Computed values

At the HSE06 at r²SCAN's lattice level, the complex formed by sulfur at the oxygen position and hydrogen at an interstitial site (S_O–H_i) in monoclinic HfO2 (charge -1, at a 3-fold site of O, C1 symmetry, local vibrational mode: the 2nd highest of 3) shows a harmonic wavenumber of 1203 cm-1. At the DFT (PBEsol) level, the band of the symmetric C-H stretch of CH3 bonded to Si (12 modes per cell) on α-cristobalite SiO2(101) with OSi(CH3)3 and OH surface densities of 2.4 and 2.4 nm⁻², respectively (simulation cell of 1.6 nm²) (remark: such values missed their lab check in r2SCAN+rVV10; one of several forms of this termination) shows a harmonic wavenumber (intensity-weighted mean) of 2953 cm-1. According to DFT (PBEsol), the band of the N-H stretch of hydrogen-bonded NH bonded to two Si (one mode per cell) at the reacting site after the step N-H* + SiMe3(NMe2) → N-SiMe2(NMe2)* + CH4 on NH2/NH-terminated β-Si3N4(0001) (6.0 NH2 nm⁻², 6.0 NH nm⁻²) (simulation cell of 1.5 nm²) (remark: such values missed their lab check in r2SCAN+rVV10; the product may have lower forms) has a harmonic wavenumber of 3123 cm-1. According to RPBE at r²SCAN's lattice, the complex formed by nitrogen at an interstitial site and oxygen at an interstitial site (N_i–O_i) in 4H-SiC [P6_3mc] (4H polytype, charge +1, Cs symmetry, local vibrational mode: the 2nd highest of 5 found about its light atoms) has a harmonic wavenumber of 1089 cm-1. According to r²SCAN+rVV10, the band of the bend of OH bonded to two Al (the highest in wavenumber of 4 such; one mode per cell) at the reacting site after the step O-H* + O-MoF5* → (O)2MoF4* + HF (earlier: MoF6 binds at O-H and loses F as HF) on hydroxylated α-Al2O3(0001), with 15.3 bridging OH per nm² (1.4 nm² cell) (remark: such values missed their lab check in r2SCAN+rVV10; the product may have lower forms) has a harmonic wavenumber of 1058 cm-1 and a harmonic wavenumber with D in place of H of 797 cm-1. At the rev-vdW-DF2 level, the band of the N-C stretch of CH3 bonded to N (mixed with the rock of CH3 bonded to C; the lower in wavenumber of 2 such; 2 modes per cell) at the reacting site after the step Hf(NEtMe)4 → Hf(NEtMe)3* + NEtMe* on clean Si(100)-p(2×2) with buckled dimers (simulation cell of 1.2 nm²) (remark: the product may have lower forms) shows a harmonic wavenumber (intensity-weighted mean) of 959 cm-1. At the DFT (r2SCAN) level, the complex formed by lithium at the gallium position and silicon at the gallium position (Li_Ga–Si_Ga) in GaN (charge -1, Cs symmetry, local vibrational mode: the 3rd highest of 5 found about its light atoms) (remark: further local modes may be missing; may lie within the host's longitudinal optical band) shows a harmonic wavenumber of 759 cm-1 and a harmonic wavenumber (³⁰Si in place of ²⁸Si at the defect's Si) of 755 cm-1. According to r²SCAN+rVV10, a gain peak (mostly the antisymmetric N-H stretch of weakly hydrogen-bonded NH2 bonded to Al) in the infrared difference spectrum (after less before, reacting groups only, field normal to the surface, 20 cm-1 line width) of the step N-H* + MoO2Cl2 → N-MoO2Cl* + HCl on AlN(10-10) with all Al on-top sites singly occupied by NH2 and all N on-top sites by H (simulation cell of 0.9 nm²) (remark: the product may have lower forms) has a harmonic wavenumber of 3521 cm-1. According to ωB97X-D3(BJ), gaseous AlOCl⁻ (doublet, anion of: chlorooxoaluminium) has a harmonic wavenumber (mode 1 of 3 in ascending order) of 197 cm-1, a harmonic wavenumber (mode 2 of 3 in ascending order) of 384 cm-1 and a harmonic wavenumber (mode 3 of 3 in ascending order) of 990 cm-1. At the DFT (PBEsol) level, the band of the umbrella of CH3 bonded to N (6 modes per cell) at the reacting site after the step O-H* + Hf(NMe2)4 → O-Hf(NMe2)3* + HNMe2 on Ge(100)-(2×1), with one OH and one H on each dimer, and every OH on the same side of the row (1.3 nm² cell) (remark: the product may have lower forms) shows a harmonic wavenumber (intensity-weighted mean) of 1380 cm-1. According to ωB97X-D3(BJ), gaseous SiH2Br (name: bromosilyl radical) has a harmonic wavenumber (mode 1 of 6 in ascending order) of 444 cm-1, a harmonic wavenumber (mode 2 of 6 in ascending order) of 631 cm-1, a harmonic wavenumber (mode 3 of 6 in ascending order) of 716 cm-1, a harmonic wavenumber (mode 4 of 6 in ascending order) of 926 cm-1, a harmonic wavenumber (mode 5 of 6 in ascending order) of 2219 cm-1 and a harmonic wavenumber (mode 6 of 6 in ascending order) of 2251 cm-1. At the r²SCAN+rVV10 level, the band of the Ta-O stretch of OH bonded to Ta (the higher in wavenumber of 2 such; 3 modes per cell) on amorphous Ta2O5 slab bearing 4.7 OH per square nanometer of surface (simulation cell of 1.3 nm²) (remark: such values missed their lab check in r2SCAN+rVV10; one small patch, and a learned potential made the glass) shows a harmonic wavenumber (intensity-weighted mean) of 703 cm-1 and a harmonic wavenumber with D in place of H of 692 cm-1.